DFT results

Task: estimate the rev-vdW-DF2 result for substitutional Pd replacing one Si atom in the outermost plane of the Si-terminated MnP-type RhSi(011) surface (indices refer to a cell with b < a < c).
Answer: Pd z-coordinate relative to the top atoms of the clean slab (positive towards vacuum) 0.55 Å, Pd offset from the lattice site 0.60 Å, closest palladium–silicon contact distance 2.49 Å, closest palladium–rhodium contact distance 2.63 Å, atoms-in-molecules (AIM) charge of palladium -0.19 e and largest atomic displacement in the host lattice 0.21 Å

Task: estimate the rev-vdW-DF2 result for substitutional Pd at a top-layer Ni site of the Ni-terminated δ-Ni₂Si(100) surface (indices refer to a cell with b < a < c).
Answer: Pd z-coordinate relative to the top atoms of the clean slab (positive towards vacuum) 0.25 Å, Pd offset from the lattice site 0.25 Å, closest palladium–silicon contact distance 2.40 Å, closest palladium–nickel contact distance 2.62 Å, atoms-in-molecules (AIM) charge of palladium -0.44 e and largest atomic displacement in the host lattice 0.06 Å